| formula | space group | theory | DOS within ~0.2 eV of E_F [states/eV per atom] | mean Fermi velocity ⟨v_F⟩ [10⁵ m/s] |
|---|---|---|---|---|
| ScAuCuGa | F-43m, no. 216 | EV93 | 0.365 | 6.238 |